DFT results

Formula & Symmetry & Functional & Calculated density [g/cm³] & Mean nearest-neighbor separation [Å] & Length of lattice vector a [Å] & Unit-cell edge length b [Å] & c [Å] & Lattice angle β of the conventional cell [degrees] \\
\hline
Rb2BaCd2S4 & C2/m & HSE06 & 3.885 & 2.806 & 16.92 & 4.343 & 8.390 & 113.5 \\